{"compound": "FeSe", "space_group": "Cmme", "system": "at 2 GPa", "method": "DFT (LDA)", "magnetic moment [μB per atom]": 0.00}
{"compound": "NiCoFe₁₄", "space_group": "No. 65", "system": "(001)-plane biaxial strain: +2%, cell clamped out of plane", "method": "DFT-PBE", "magnetic moment [μB per atom]": 2.34}
{"compound": "NbRuPb₂O₆", "space_group": "No. 123", "method": "DFT-PBEsol", "magnetic moment [μB per atom]": 0.11}
{"compound": "ScYTi2O6", "space_group": "R32", "system": "at 4.5 GPa", "method": "DFT-PBE", "magnetic moment [μB per atom]": 0.19}
{"compound": "CdFeSeTe", "space_group": "R3m", "method": "DFT-PBEsol", "remark": "not the ground state", "magnetic moment [μB per atom]": 0.96}
{"compound": "Cr7CdO12", "space_group": "Im-3", "method": "DFT (r2SCAN)", "magnetic moment [μB per atom]": 1.00}
{"compound": "MnLa₃LiO₇", "space_group": "No. 11", "method": "PBE+U", "magnetic moment [μB per atom]": 0.00}
{"compound": "KFe2As2", "space_group": "I4/mmm", "system": "-4.5% uniaxial strain along [110]", "method": "DFT (r2SCAN)", "magnetic moment [μB per atom]": 0.60}
{"compound": "Ni₆PtRu", "space_group": "No. 25", "method": "DFT (r2SCAN)", "magnetic moment [μB per atom]": 0.84}
{"compound": "FePtPd2Ni4", "space_group": "Pmm2", "system": "+0.5% biaxial strain in the (010) plane", "method": "DFT-PBEsol", "magnetic moment [μB per atom]": 0.80}
{"compound": "InAgCoCe₂", "space_group": "No. 26", "system": "(100)-plane biaxial strain: +2%, cell clamped out of plane", "method": "DFT-PBE", "magnetic moment [μB per atom]": 0.10}
{"compound": "FeCo", "space_group": "No. 221", "observed": "saturation moment per atom 2.5 μB (ordered CsCl type, 298 K, atomically ordered, approximate value)", "method": "WC", "magnetic moment [μB per atom]": 2.25}
{"compound": "MnTaB₄", "space_group": "No. 160", "method": "DFT-PBEsol", "magnetic moment [μB per atom]": 0.21}
{"compound": "Ni₃Ba₂ScO₇", "space_group": "No. 47", "system": "at 8 GPa", "method": "DFT-PBE", "magnetic moment [μB per atom]": 0.13}
{"compound": "NiPtFeMn", "space_group": "No. 47", "system": "+0.8% (010) biaxial strain", "method": "DFT-PBE", "magnetic moment [μB per atom]": 1.78}
{"compound": "CuRuCo₂", "space_group": "No. 187", "method": "DFT-PBEsol", "magnetic moment [μB per atom]": 0.64}
{"compound": "VO2F", "space_group": "P4/mmm", "system": "on the lattice of NbO2F", "method": "DFT (r2SCAN)", "magnetic moment [μB per atom]": 0.00}
{"compound": "LiGdO2", "space_group": "Pnma", "method": "PBE+U", "magnetic moment [μB per atom]": 0.00}
{"compound": "OsFeSr₂O₆", "space_group": "No. 139", "method": "PBE+U", "magnetic moment [μB per atom]": 0.00}
{"compound": "CuCo", "space_group": "No. 187", "system": "-0.8% (101̄0) biaxial strain", "method": "vdW-DF", "magnetic moment [μB per atom]": 0.78}
{"compound": "Ni₂MgB₂O₆", "space_group": "No. 58", "method": "DFT (r2SCAN)", "magnetic moment [μB per atom]": 0.00}
{"compound": "CoScSr₂O₅", "space_group": "No. 46", "method": "PBE+U", "magnetic moment [μB per atom]": 0.00}
{"compound": "manganese aluminum boride MAB phase", "method": "DFT-PBE", "magnetic moment [μB per atom]": 0.15}
{"compound": "PdRuMn₆N₂", "space_group": "No. 123", "method": "DFT (r2SCAN)", "magnetic moment [μB per atom]": 2.31}
{"compound": "Be6Ni7Ge2", "space_group": "Fd-3m", "method": "DFT-PBE", "magnetic moment [μB per atom]": 0.00}
{"compound": "Fe₄Mn₄CO", "space_group": "No. 47", "method": "DFT-PBEsol", "magnetic moment [μB per atom]": 1.85}
{"compound": "magnesium chromite (MgCr₂O₄)", "space_group": "No. 36", "system": "uniaxial [001] strain of +1%", "method": "vdW-DF-C09", "magnetic moment [μB per atom]": 0.00}
{"compound": "BFO (BiFeO₃)", "space_group": "No. 221", "observed": "BiFeO3 (perovskite): saturation moment per atom 0.01 μB (in a saturating field, 5 K, weak ferromagnetism of canted antiferromagnet, epitaxial film, SQUID magnetometry)", "method": "PW91", "magnetic moment [μB per atom]": 0.54}
{"compound": "double perovskite NiMnSc₂O₆", "method": "PBE+U", "magnetic moment [μB per atom]": 0.50}
{"compound": "PdCo", "space_group": "No. 65", "system": "uniaxial [001] strain of -2%", "observed": "unstrained PdCo (Fm-3m): saturation moment per atom 1.16 μB (extrapolated to 0 K and infinite field, magnetic induction)", "method": "DFT-PBEsol", "magnetic moment [μB per atom]": 1.08}
{"compound": "ZnMn", "space_group": "No. 221", "method": "HSE03", "magnetic moment [μB per atom]": 1.95}
{"compound": "chromium monosulfide (CrS)", "space_group": "No. 194", "method": "DFT (LDA)", "magnetic moment [μB per atom]": 0.00}